{"formula": "IrPtNiAl3", "sg": "P4mm", "xc": "DFT-PBEsol", "mean density of states in a window of roughly ±0.2 eV centred on EF [states/eV per atom]": 0.312, "polycrystalline shear modulus in the Voigt-Reuss-Hill approximation [GPa]": 75.78, "polycrystalline Young's modulus (Hill) [GPa]": 202.5, "C11 [GPa]": 287.8, "C12 [GPa]": 149.2, "C13 [GPa]": 187.3}
{"formula": "IrCu2Al", "sg": "I4/mmm", "xc": "DFT-r2SCAN", "mean density of states in a window of roughly ±0.2 eV centred on EF [states/eV per atom]": 0.477, "mean magnitude of the group velocity on the Fermi surface [10⁵ m/s]": 5.546, "direction-averaged ωp [eV]": 5.960, "ab-plane unscreened plasma frequency [eV]": 5.739, "free-carrier plasma energy in the c direction [eV]": 6.381, "direction-averaged resistivity scaling figure of merit (ρ0λ) [10⁻¹⁶ Ω m²]": 8.847}
{"formula": "WPd2", "sg": "Immm", "xc": "OFR2", "mean density of states in a window of roughly ±0.2 eV centred on EF [states/eV per atom]": 0.567, "mean magnitude of the group velocity on the Fermi surface [10⁵ m/s]": 4.991}
{"formula": "HfTa2Mo", "sg": "P4/mmm", "case": "constrained to the TiTa2Mo lattice", "xc": "N12", "mean density of states in a window of roughly ±0.2 eV centred on EF [states/eV per atom]": 1.228, "mean magnitude of the group velocity on the Fermi surface [10⁵ m/s]": 4.456}
{"formula": "In3Li", "sg": "Pm-3m", "xc": "DFT-PBEsol", "remark": "doubtful: the k-mesh, or the interpolation on it, may be too coarse", "mean density of states in a window of roughly ±0.2 eV centred on EF [states/eV per atom]": 0.451, "mean magnitude of the group velocity on the Fermi surface [10⁵ m/s]": 10.56}
{"formula": "Ta4Ti3", "sg": "P6/mmm", "case": "on the lattice of Ta4V3", "xc": "DFT-PBEsol", "mean density of states in a window of roughly ±0.2 eV centred on EF [states/eV per atom]": 1.189}
{"formula": "Ti3MoC3N", "sg": "Amm2", "xc": "AM05", "mean density of states in a window of roughly ±0.2 eV centred on EF [states/eV per atom]": 0.369}
{"formula": "EuPd2Pt2Ag", "sg": "Imm2", "xc": "WC", "mean density of states in a window of roughly ±0.2 eV centred on EF [states/eV per atom]": 2.147, "spin polarisation of the electronic states near the Fermi level [%]": 65.90, "largest local magnetic moment (spin contribution) [μ_B]": 6.517}
{"formula": "InRh2Si", "sg": "P4/mmm", "xc": "LDA+SOC", "mean density of states in a window of roughly ±0.2 eV centred on EF [states/eV per atom]": 0.334, "mean magnitude of the group velocity on the Fermi surface [10⁵ m/s]": 5.380}
{"formula": "Sc2Rh2Zn", "sg": "Immm", "xc": "DFT-r2SCAN", "mean density of states in a window of roughly ±0.2 eV centred on EF [states/eV per atom]": 0.501, "direction-averaged ωp [eV]": 4.474, "direction-averaged resistivity scaling figure of merit (ρ0λ) [10⁻¹⁶ Ω m²]": 12.83}
{"formula": "Ru2CoAl4", "sg": "R-3m", "case": "uniaxially strained by -2% along [11-20]", "xc": "DFT-HSE06", "mean density of states in a window of roughly ±0.2 eV centred on EF [states/eV per atom]": 0.282, "energy relative to the unstrained structure [meV per atom]": 3.893, "uniaxial stress (tension positive) [GPa]": -4.378}
{"formula": "TiAg", "sg": "Pmma", "xc": "r²SCAN+SOC", "mean density of states in a window of roughly ±0.2 eV centred on EF [states/eV per atom]": 0.755, "largest local magnetic moment (spin contribution) [μ_B]": 1.011, "largest orbital moment magnitude on any atom [μ_B]": 0.011}
{"formula": "Nb3Sc2Zn", "sg": "P4/mmm", "xc": "DFT-PBEsol", "mean density of states in a window of roughly ±0.2 eV centred on EF [states/eV per atom]": 1.051}
{"formula": "MnIrCoPb", "sg": "F-43m", "case": "under 12 GPa pressure", "xc": "DFT-HSE06", "mean density of states in a window of roughly ±0.2 eV centred on EF [states/eV per atom]": 0.307, "spin polarisation of the electronic states near the Fermi level [%]": 8.82, "largest local magnetic moment (spin contribution) [μ_B]": 4.072}
{"formula": "MoRu", "sg": "Pm-3m", "case": "constrained to the VRu lattice", "xc": "DFT-PBEsol", "mean density of states in a window of roughly ±0.2 eV centred on EF [states/eV per atom]": 1.804, "mean magnitude of the group velocity on the Fermi surface [10⁵ m/s]": 3.806}
{"formula": "InGa3NAs3", "sg": "Pm", "case": "+2% (010) biaxial strain", "xc": "AM05", "mean density of states in a window of roughly ±0.2 eV centred on EF [states/eV per atom]": 0.070}